DFT results

Compound & Symmetry & Case & Functional & Remark & Result \\
\hline
TiRuRhAl & No. 216 & - & PBEsol & - & K_0 228 GPa \\
Nb₄Se₇S & No. 156 & - & GFN1-xTB (tight binding) & doubtful: it relaxed to a cell whose proportions differ from the given one's by over 8% & N(E) within ~0.4 eV of E_F 1.047 states/eV per atom; highest Γ-point phonon frequency of the simulation cell 342.3 cm⁻¹; ΔH_mix relative to NbSe₂ (P3̄m1) and NbS₂ (P3̄m1) -34.58 meV/atom \\
IrAl₃ & No. 164 & - & PBEsol & - & ρλ along the c-axis 10.20 10⁻¹⁶ Ω m² \\
ZrSn₂S₃Se₃ & No. 156 & - & optB88-vdW & - & V/N 25.1 Å³ per atom \\
VPbO₂ & No. 166 & +1% [112̄0] uniaxial strain & r2SCAN & doubtful: the cells may be in different spin or electronic states, so their differences needn't come from the stated change & lowest zone-center optical phonon frequency (negative if imaginary) 34.22 cm⁻¹ \\
InGa₂AlAs₄ & No. 25 & ε_biax = +1.6% in the (001) plane, all other strains zero & HSE06 & - & average nearest-neighbor distance 2.515 Å; minimum first-shell coordination distance d_min of As 2.490 Å; largest As–ligand distance in the first coordination shell 2.635 Å \\
SnGeSiO₆ & No. 149 & biaxially strained by -1.5% in the (0001) plane & r2SCAN & - & lowest zone-center optical phonon frequency (negative if imaginary) 222.7 cm⁻¹; average ε_∞ 3.770; mean long-wavelength refractive index 1.942; birefringence (n_e − n_o) -0.015 \\
BiSb₃STe₅ & No. 6 & - & r²SCAN+D3(BJ) & - & formation energy -0.19 eV per atom \\